| compound | symmetry | system | functional | remark | result |
|---|---|---|---|---|---|
| hexagonal TiSe | P-6m2 | I<sub>Se</sub>, 1/18 substitution | OFR2 | doubtful: it includes the strain energy of another functional's geometry | ΔE<sub>sub</sub> 2.37 eV |
| Fe5CoPt4 | Pmmm | - | DFT (PBEsol) | - | magnetization M 1.69 μ_B/atom |
| RbKSb2S4 | C2 | - | MACE-MPA-0 (machine-learned potential) | - | minimum optical phonon frequency ω<sub>min</sub> at the Γ point (imaginary modes negative) 19.00 cm^-1 |
| orthorhombic TiSi | Cmmm | (010) surface, 8.3 Å thick | r2SCAN meta-GGA | - | surface energy γ 1.20 J/m² |
| tetragonal Ti<sub>2</sub>Nb | I4/mmm | (001) surface, 4.4 Å thick | DFT (PBEsol) | - | surface energy γ 1.75 J/m² |
| D022 NbAl3 | I4/mmm | Rh substituting for Al (site 2 of 2), 1 in 27 | DFT (PBEsol) | - | ΔE<sub>sub</sub> 0.11 eV |
| Zr4O | R-3 | neutral Zr interstitial, 30-atom cell | r2SCAN meta-GGA | - | average DOS within approximately ±0.4 eV of the Fermi level 0.659 states/eV per atom |
| Au3Ag7Sn | P3m1 | - | HSE06 hybrid DFT | - | average DOS within approximately ±0.4 eV of the Fermi level 0.240 states/eV per atom |
| TiW3O8 | P2 | - | DFT (PBEsol) | - | average DOS within approximately ±0.4 eV of the Fermi level 0.453 states/eV per atom; excess enthalpy over a mechanical mixture of Pbcn WO<sub>2</sub> and Pbcn TiO<sub>2</sub> 64.42 meV per atom |
| TiCu2Al | P2/m | - | r2SCAN+rVV10 | - | average DOS within approximately ±0.4 eV of the Fermi level 0.787 states/eV per atom |
| ZrRuRhGa | F-43m | Ti substituting for Zr, 1 in 8 | r2SCAN+D3(BJ) | - | average DOS within approximately ±0.4 eV of the Fermi level 0.146 states/eV per atom |
| triclinic Lu<sub>5</sub>ScIrO<sub>12</sub> | P1 | - | HSE06 hybrid DFT | - | compression modulus 163 GPa |